Computed values

interstitial H in amorphous In-Zn oxide (In:Zn = 1:2), mean over samples | HSE06 (relaxed in HSE06) + transition-state theory with r2SCAN prefactors (remark: a learned potential made the glass; the activation energy is too high, to judge by measurements) | activation energy of the defect's diffusivity (charge +1, 100 to 400 °C) 1.26 eV
interstitial hydrogen in amorphous indium gallium zinc oxide (In:Ga:Zn = 2:1:3), N = 162 atoms, sample 7 | r2SCAN + transition-state theory (remark: a learned potential made the glass; the activation energy is too high, to judge by measurements) | activation energy of the defect's diffusivity (charge +1, 100 to 400 °C) 1.20 eV | log10 of the diffusivity's Arrhenius prefactor in cm²/s (charge +1, 100 to 400 °C) -1.5
interstitial H in amorphous In-Ga oxide (In:Ga = 1:2), 180-atom sample no. 8 | HSE06 (relaxed in HSE06) + transition-state theory with r2SCAN prefactors (remark: a learned potential made the glass; the activation energy is too high, to judge by measurements) | activation energy of the defect's diffusivity (charge +1, 100 to 400 °C) 1.69 eV | log10 of the diffusivity's Arrhenius prefactor in cm²/s (charge +1, 100 to 400 °C) -0.8
interstitial H in amorphous Ga-Zn oxide (Ga:Zn = 1:5), mean over samples | DD-PBE0 + transition-state theory with r2SCAN prefactors (remark: a learned potential made the glass; the activation energy is too high, to judge by measurements) | activation energy of the defect's diffusivity (charge +1, 100 to 400 °C) 1.27 eV
O-vacancy defect in an a-Ga-Zn-O film composition of Ga:Zn = 5:1 (atomic), N = 174 atoms, sample 6 | HSE06 (relaxed in HSE06) + transition-state theory with r2SCAN prefactors (remark: a learned potential made the glass; not checked against measurements) | activation energy of the defect's diffusivity (charge +2, 100 to 400 °C) 1.95 eV | log10 of the diffusivity's Arrhenius prefactor in cm²/s (charge +2, 100 to 400 °C) 0.0
vacant O site in low-density amorphous InGaZnO<sub>4</sub> (mass density 4.75 g/cm³), N = 168 atoms, sample 6 | HISS + transition-state theory with r2SCAN prefactors (remark: a learned potential made the glass; not checked against measurements) | activation energy of the defect's diffusivity (charge +2, 100 to 400 °C) 2.05 eV | log10 of the diffusivity's Arrhenius prefactor in cm²/s (charge +2, 100 to 400 °C) -0.7
an O vacancy in amorphous In-Ga-Zn oxide (In:Ga:Zn = 5:1:3), 168-atom sample no. 4 | r2SCAN + transition-state theory (remark: a learned potential made the glass; not checked against measurements; corrected for the glass's own relaxation) | activation energy of the defect's diffusivity (charge +2, 100 to 400 °C) 1.71 eV | log10 of the diffusivity's Arrhenius prefactor in cm²/s (charge +2, 100 to 400 °C) -1.2
interstitial hydrogen in amorphous indium gallium zinc oxide (In:Ga:Zn = 4:1:1), N = 174 atoms, sample 5 | HISS + transition-state theory with r2SCAN prefactors (remark: a learned potential made the glass; the activation energy is too high, to judge by measurements) | activation energy of the defect's diffusivity (charge +1, 100 to 400 °C) 1.33 eV | log10 of the diffusivity's Arrhenius prefactor in cm²/s (charge +1, 100 to 400 °C) -2.8
interstitial hydrogen in amorphous indium gallium zinc oxide (In:Ga:Zn = 2:1:1), N = 171 atoms, sample 1 | HSE06 (relaxed in HSE06) + transition-state theory with r2SCAN prefactors (remark: a learned potential made the glass; the activation energy is too high, to judge by measurements) | activation energy of the defect's diffusivity (charge +1, 100 to 400 °C) 1.10 eV | log10 of the diffusivity's Arrhenius prefactor in cm²/s (charge +1, 100 to 400 °C) -1.1
H interstitial in amorphous Ga-Zn-O (Ga:Zn = 1:1), sample-averaged | HSE06 + transition-state theory with r2SCAN prefactors (remark: a learned potential made the glass; the activation energy is too high, to judge by measurements) | activation energy of the defect's diffusivity (charge +1, 100 to 400 °C) 1.18 eV
interstitial H in amorphous In-Ga-Zn oxide (In:Ga:Zn = 3:1:1), 168-atom sample no. 4 | HSE06 (relaxed in HSE06) + transition-state theory with r2SCAN prefactors (remark: a learned potential made the glass; the activation energy is too high, to judge by measurements) | activation energy of the defect's diffusivity (charge +1, 100 to 400 °C) 1.08 eV | log10 of the diffusivity's Arrhenius prefactor in cm²/s (charge +1, 100 to 400 °C) -2.2
H interstitial defect in amorphous Ga<sub>2</sub>O<sub>3</sub>, N = 180 atoms, sample 7 | HISS + transition-state theory with r2SCAN prefactors (remark: a learned potential made the glass; the activation energy is too high, to judge by measurements) | activation energy of the defect's diffusivity (charge +1, 100 to 400 °C) 1.40 eV | log10 of the diffusivity's Arrhenius prefactor in cm²/s (charge +1, 100 to 400 °C) -1.2
O-vacancy defect in an a-Ga-Zn-O film composition of Ga:Zn = 1:2 (atomic), N = 156 atoms, sample 7 | HSE06 + transition-state theory with r2SCAN prefactors (remark: a learned potential made the glass; not checked against measurements; corrected for the glass's own relaxation) | activation energy of the defect's diffusivity (charge +2, 100 to 400 °C) 1.48 eV | log10 of the diffusivity's Arrhenius prefactor in cm²/s (charge +2, 100 to 400 °C) -0.4
an O vacancy in amorphous In-Ga-Zn oxide (In:Ga:Zn = 10:1:1), 177-atom sample no. 5 | r2SCAN + transition-state theory (remark: a learned potential made the glass; not checked against measurements) | activation energy of the defect's diffusivity (charge +2, 100 to 400 °C) 1.23 eV | log10 of the diffusivity's Arrhenius prefactor in cm²/s (charge +2, 100 to 400 °C) -2.9
an O vacancy in amorphous In-Ga-Zn oxide (In:Ga:Zn = 3:2:1), 174-atom sample no. 4 | HSE06 + transition-state theory with r2SCAN prefactors (remark: a learned potential made the glass; not checked against measurements; corrected for the glass's own relaxation; a lower path may be missing) | activation energy of the defect's diffusivity (charge +2, 100 to 400 °C) 1.58 eV | log10 of the diffusivity's Arrhenius prefactor in cm²/s (charge +2, 100 to 400 °C) -1.1
interstitial H in amorphous Ga-Zn oxide (Ga:Zn = 2:1), 168-atom sample no. 2 | DD-PBE0 + transition-state theory with r2SCAN prefactors (remark: a learned potential made the glass; the activation energy is too high, to judge by measurements) | activation energy of the defect's diffusivity (charge +1, 100 to 400 °C) 1.11 eV | log10 of the diffusivity's Arrhenius prefactor in cm²/s (charge +1, 100 to 400 °C) -1.8